Calculated properties

formula, system, functional, remark, core-level In 3d binding-energy shift (relative to its element's mean in the defect-free film) [eV]
amorphous InGaZnO4, "In atom (neighbours O at 2.13, 2.13, 2.14 and 2.16 Å; H at 1.78 Å; nearest metal Zn at 2.99 Å; 1.78 Å from the defect) at an O vacancy holding two H (charge 0; as two H on metals; the missing O was bonded to 1 In, 1 Ga and 1 Zn; nearest metals Ga at 1.9 Å, Zn at 2.3 Å, In at 2.5 Å, Ga at 2.8 Å and Ga at 3.1 Å)", HSE06 ΔSCF on r²SCAN geometries, not checked against measurements; a learned potential made the glass; includes a lasting rearrangement of the glass, 0.20